First-principles data

r²SCAN gives Ni7Zn4Te2 (P4mm) a volume of 14 Å³/atom.
r²SCAN gives Li13Zn11N12 (P3m1) a shear modulus of 90 GPa and a Young's modulus of 218 GPa.
HSE predicts that Mg3S3Cl4 (Cm) has a computed band gap of 2.7 eV.
r²SCAN+rVV10 gives the Sb5Se5S2 (101) surface (C2/m) a work function of 4.6 eV.
r²SCAN gives CsGaH3 (P-3m1) a magnetic moment of 0.0 μB/atom.
r²SCAN+rVV10 predicts that Rb2Sc2Te3S (R3m) has a volume of 31 Å³/atom.
r²SCAN gives Rh2CoSi (Fm-3m) a formation energy of -0.5 eV/atom.
r²SCAN+U+rVV10 gives MnReSbO7 (P-3) a volume of 14 Å³/atom.
r²SCANh gives Be15Tl2Ge15P32 (P-4) a computed band gap with spin-orbit coupling of 1.48 eV, a density of 3.80 g/cm³ and an energy above competing phases of 36 meV/atom.
HSE gives Cu3Hg2Al3Te8 (P-4) a computed least direct gap of 1.40 eV and a computed band gap with spin-orbit coupling of 1.16 eV.
r²SCAN predicts that the Hf11N12 (0001) surface (R-3m) has an adsorption energy of whole H2O in r2SCAN of -0.36 eV.
r²SCAN gives NaPb2NdTi4O12 (Pm) a volume of 12 Å³/atom.
r²SCAN gives the ordered Hf1.5Ti0.5N (010) surface (Amm2) a work function of 3.6 eV.
r²SCAN gives Sc12Co2OsSnSi2 (Immm) a density of 4.66 g/cm³, an energy above competing phases of -12 meV/atom, a cohesive energy of 4.88 eV/atom and a states at Fermi level of 0.33 per eV per atom.
G0W0 from r²SCAN (with r²SCAN's spin-orbit coupling added) gives Sr13Bi6O4 (Cm) a computed least direct gap by G0W0 with spin-orbit coupling of 1.29 eV and a computed excess of the least direct gap over the band gap by G0W0 with spin-orbit coupling of 0.06 eV.
r²SCAN gives NiRh (I41/amd) a magnetic moment of 0.8 μB/atom.
r²SCAN predicts that the Ti2W2C3 (201) surface (Cmmm) (remark: on (201), N next to W, H to Ti and W) has a barrier to splitting gaseous NH3 in r2SCAN of 0.02 eV, a barrier to splitting adsorbed NH3 in r2SCAN of 0.97 eV, a transition-state energy for splitting NH3 in r2SCAN of 0.02 eV and an energy of NH3's fragments side by side in r2SCAN of -1.24 eV.
r²SCAN gives the VMo7 (201) surface (P4/mmm) a surface energy of 3.3 J/m2.
r²SCAN+rVV10 gives SbAs3S4F6 (Pbcm) a density of 3.48 g/cm³, an energy above competing phases of 54 meV/atom and a cohesive energy of 3.49 eV/atom.
r²SCAN+rVV10 gives KNb13Bi2 (P4/nmm) a formation energy of 0.0 eV/atom.
r²SCAN+rVV10 gives Fe4C13O12S4 (P-1) a shear modulus of 6 GPa and a Young's modulus of 14 GPa.
r²SCAN gives the Fe8Ga (311) surface (C2/m) a work function of 4.8 eV.
r²SCAN+U ΔSCF, scaled to measurement predicts that Gd2SiO5 (P21/c) has an estimated energy of Ce³⁺'s lowest 4f-5d absorption of 3.33 eV.
r²SCAN+rVV10 predicts that YCd2AsSe2 (P-3m1) has a computed least direct gap of 0.39 eV.